Computed values

alpha-gallium(III) nitride, W_i center, lowest formation energy configuration for each q
functional: HSE06
remark: it may have changed its form; not checked against measurements
transition level above the valence band top at -2% biaxial strain in the (001) plane (+3/+2): 1.285 eV